crystal; space group; case; method; remark; result
amorphous indium gallium oxide with an atomic In:Ga ratio of 3:1; -; "H atom (of a hydroxyl; nearest O at 0.974 and 1.92 Å; its O has In at 2.13 Å (which has 6 O), Ga at 2.20 Å (5 O), In at 2.25 Å (6 O)) at interstitial H (charge +1; as a hydroxyl; nearest metals Ga at 2.2 Å, In at 2.6 Å, In at 2.6 Å, In at 2.7 Å and In at 2.7 Å)"; LAK on r2SCAN geometries; "such values missed their lab check, which had only other elements; a learned potential made the glass"; "²H C_Q 0.265 MHz; asymmetry parameter of the nuclear quadrupole interaction 0.03"
hydroxylated α-Al2O3(0001), with 15.3 bridging OH per nm²; -; reaction O-H* + AlMeCl2 → O-AlCl2* + CH4 (first ligand exchange), 1.37 nm² cell; transition-state theory on HSE06-D3(BJ)//r2SCAN+rVV10; r2SCAN+rVV10 missed its lab check on barriers; "log10 of the first-order rate constant in s⁻¹ for barrier crossing from the adsorbed state at 100 °C 3.7; log10 of the first-order rate constant in s⁻¹ for barrier crossing from the adsorbed state at 200 °C 5.8; log10 of the first-order rate constant in s⁻¹ for barrier crossing from the adsorbed state at 300 °C 7.1; log10 of the first-order rate constant in s⁻¹ for barrier crossing from the adsorbed state at 400 °C 8.1"
HfZrO4; Pc; Y_{Zr}–Y_{Hf} center, polar orthorhombic phase, Hf and Zr in alternate (001) planes, charge -1, spin 1/2, about C1 symmetry, nucleus: Hf with 7 O at 2.06 to 2.22 Å, 2.12 Å from the atom with the most spin; DD-PBE0 on HSE06 geometries; "this charge is never the stable one; the isotropic part lacks core polarization"; "A_iso(¹⁷⁷Hf) -17.7 MHz; ¹⁷⁷Hf anisotropic hyperfine parameter b (A∥ = a + 2b) -0.59 MHz"
gaseous MoH(CO)2; -; name: dicarbonylhydridomolybdenum; binary-encounter-Bethe (BEB) theory on G0W0 levels//ωB97X-D3(BJ); not checked against measurements; "total EI cross section (50 eV) 12.9 Å²; total EI cross section (70 eV) 13.6 Å²; total EI cross section (100 eV) 13.3 Å²; total EI cross section (200 eV) 10.8 Å²; total EI cross section (500 eV) 6.49 Å²; total EI cross section (1000 eV) 3.97 Å²"
amorphous InGaZnO4 with an amorphous HfO2 overlayer; -; "In atom (bonded to 3 O at 2.11 to 2.25 Å and 1 Ga at 2.64 Å; 3.3 Å from the defect's centre; 6.2 Å into the amorphous InGaZnO4 from the other interface) at an O vacancy with added 2 H (charge +2; 5.1 Å into the amorphous InGaZnO4 from the interface) in a stack"; PBEsol ΔSCF on HSE06 geometries; "atoms' shifts narrowly missed their lab check; one small model of the interface; includes a wider rearrangement of the stack; the passivant doesn't stay bonded at the defect"; "In 3d core-level shift relative to the same atom in the defect-free structure 0.39 eV; In 3d core-level shift in the initial-state approximation, with respect to the same atom in the absence of the defect 0.71 eV; screening part of the defect-induced In 3d core-level shift (same atom, with vs. without the defect) -0.32 eV"
HCOOH(ads) → HCOO(ads) + H(ads) on Mo(321) at a F precoverage of 10.8 nm⁻²; -; 1.11 nm² cell; harmonic transition-state theory on RPBE//rev-vdW-DF2; the reactant is unbound in this method, so this means little; "log10(k1/s⁻¹), forward step, T = 200 °C 5.7; log10(k1/s⁻¹), forward step, T = 300 °C 7.0; log10(k1/s⁻¹), forward step, T = 400 °C 8.0"
Pt(111)-(2×2) with 0.25 ML of O in fcc sites; -; "C atom (in C5H4N; bonded to N and C, and to O of the surface) of reacted pyridine (split into C5H4N (on O and Pt) and H (on Pt)), coverage 0.94 per nm²"; r2SCAN+rVV10; other products may be lower; "C–N bond length 1.36 Å; carbon–carbon bond length 1.42 Å; carbon–oxygen bond distance to the surface 1.29 Å; z coordinate relative to the highest non-hydrogen atom of the slab without adsorbate 1.6 Å"
hydrogen-terminated InN(0001) surface; -; reaction NH2(g) + H* → NH3(g) (abstraction by a radical) at a surface In atom, H on three top atoms in four, 1.30 nm² cell; HSE06-D3(BJ)//r2SCAN+rVV10; "r2SCAN+rVV10 missed its lab check on barriers; its electronic state is in doubt; no saddle was found"; max(Ej − Ei) over all states i and later states j of the reaction path, including the desorbed state 1.52 eV
polar orthorhombic (Pca21) HfO2 with Ce on 6.25% of the cation sites; -; clamped to the polar phase's (001) plane at +1% biaxial strain, in its own lowest orientation, one quasi-random Hf30Ce2O64 cell; r2SCAN+rVV10; -; "cell volume normalized per cation site 33.92 Å3; σin-plane, mean (+ tensile, − compressive) 2.9 GPa"
Cl-doped 2H-WSe2 (P63/mmc, 6.25% of Se sites substituted, 2.0×10²¹ cm⁻³); -; bulk layered crystal, periodic array of neutral dopants, at the undoped r2SCAN+rVV10 lattice; r2SCAN on r2SCAN+rVV10 geometries; not checked against measurements; spin–orbit coupling (SOC) contribution to the Fermi level position above the conduction band bottom for rigid-band filling of the pure host to the same electron density -0.016 eV
single Au atom adsorbed on the Ti(0001) surface at a biaxial tensile strain of 1.5%; -; -; transition-state theory on r2SCAN+rVV10 with PBEsol's prefactor; not checked against measurements; "rate constant k_hop(25 °C) per path, easiest direction 1.9e+10 s⁻¹; rate constant k_hop(100 °C) per path, easiest direction 4.7e+10 s⁻¹"
amorphous indium zinc oxide with an atomic In:Zn ratio of 1:3; -; O atom (neighbours Zn at 1.91 Å (which has 4 O), Zn at 1.92 Å (4 O), In at 2.09 Å (6 O)), defect-free, quenched sample 6, 1 eV broadening, energy scale calibrated to ZnO's measured peak; r2SCAN with half a core hole; "such values missed their lab check; a learned potential made the glass"; "oxygen K-edge XAS onset (0.25 Mb cross-section threshold) 531.56 eV; O K-edge XAS centroid (528–548 eV) 538.38 eV; O K-edge XAS peak position (1st of 2 peaks) 534.0 eV; absorption peak position E_peak at the O K edge (peak 2 of 2) 536.3 eV"
HfSiO4; I4_1/amd; H_{i}–Si_{Hf} center, charge 0, spin 1/2, about C1 symmetry, nucleus: Si with 3 O at 1.68 to 1.74 Å, part of the defect and with the most spin; HSE; "this charge is never the stable one; the isotropic part lacks core polarization"; "smallest-magnitude principal value of the ²⁹Si hyperfine tensor -1988 MHz; ²⁹Si principal hyperfine coupling constant (intermediate in magnitude) -1990 MHz; largest-magnitude principal value of the ²⁹Si hyperfine tensor -2160 MHz"
amorphous indium gallium oxide with an atomic In:Ga ratio of 1:5; -; "O atom (bonded to 3 Ga; 2.95 Å from the defect) at an O vacancy (charge 0; the missing O was bonded to 3 Ga; nearest metals Ga at 1.4 Å, Ga at 1.8 Å, Ga at 2.2 Å, Ga at 3.4 Å and Ga at 3.4 Å)"; LAK on r2SCAN geometries; "such values missed their lab check; a learned potential made the glass"; C_Q(¹⁷O) 4.35 MHz
monoclinic HfO2; -; V_{O}–Ca_{Hf} center, charge 0, on the O site with 3 Hf at 2.04 to 2.14 Å, atom: O with 2 Hf at 1.97 to 2.06 Å and 1 Ca at 2.19 Å, 2.2 Å from the defect; HSE06 ΔSCF on r2SCAN geometries; such values missed their lab check; "O 1s BE shift referenced to the same crystallographic site in the pristine host -0.68 eV; O 1s core-level binding energy shift relative to the average over O sites in the perfect crystal -0.94 eV"
Mo3Al; Pm-3n; C trapped at a vacancy of Mo; r²SCAN; not checked against measurements; "log₁₀(N_vac/N_host) for a trapped C fraction of 0.5 at T = 100 °C -24.8; log₁₀(N_vac/N_host) for a trapped C fraction of 0.5 at T = 400 °C -14.1; log₁₀(N_vac/N_host) for a trapped C fraction of 0.5 at T = 800 °C -9.1"
clean Cu(111); -; "gain peak (mostly the C-O stretch of CO bonded to Mo; the 3rd highest in wavenumber of 3 such) in the infrared difference spectrum (after less before, reacting groups only, field normal to the surface, 20 cm-1 line width) of the step Mo(CO)6 → Mo(CO)5* + CO*, 0.9 nm² cell"; r2SCAN+rVV10; "not checked against measurements; the product may have lower forms"; IR intensity gained per cell (single-line equivalent at equal height) 1.4 km/mol
Zn4SeS3; P-43m; H on S's site, an ordered alloy; r2SCAN with HSE06 band edges; this method missed its lab check; "most positive thermodynamically stable charge state 1 e; lowest thermodynamically stable charge state -1 e"
IrSi; Pnma; Bi on Ir's site; RPBE on r2SCAN geometries; not checked against measurements; Bi impurity formation energy, referenced to bulk Bi and bulk Ir 3.96 eV
hydroxylated anatase TiO2(001), with 4.7 terminal OH per nm²; -; "surface O atom (bonded to Ti, and to Ti of the adsorbate; accepting an H bond from O; 0.1 Å above the adsorbate-free surface's top heavy atom) beside the adsorbed product of the step O-H* + Ti(NEtMe)4 → O-Ti(NEtMe)3* + HNEtMe, coverage 0.78 per nm²"; r2SCAN+rVV10; "the real surface's full reconstruction is left out; the product may have lower forms"; "O–Ti bond length 1.78 Å; distance from surface O to the bonded Ti atom of the adsorbate 1.97 Å; acceptor···H separation in the H bond accepted from O–H 1.58 Å"
an O vacancy near the interface of La-doped HfO2/SiO2 on Si(001); -; 0.3 Å into the amorphous SiO2 from interface 3, the second interface of SiO2 with HfO2, total charge 0, reaction: the O vacancy + H2 → 2 H on its cations; RPBE; "one path at one site in one model; not checked against measurements"; "forward energy barrier 0.18 eV; backward barrier 1.05 eV; reaction energy, ΔE -0.87 eV"
VN; P-6m2; Ag_{V}; r²SCAN; -; "Bader charge on Ag 0.45 e; μ(Ag) 0 μB; relaxation volume 6.4 Å3; d_min(Ag-N) 2.23 Å; d_min(Ag-V) 2.61 Å"
step N2H4* → NH2NH* + H* on TMM-precovered Ru(0001) (2.0 TMM/nm²); -; 1.02 nm² cell, tmm: trimethylenemethane; rev-vdW-DF2; not checked against measurements; ΔEr (each adsorbed species calculated separately) -0.91 eV
GeTe; R3m; polar rhombohedral structure, in shear on (0001) along [-12-10], other stresses relaxed; r²SCAN; -; minimum phonon frequency over q-points commensurate with a small supercell at a shear strain of 5.2% (excluding acoustic modes at Γ, imaginary given as negative) 1.29 THz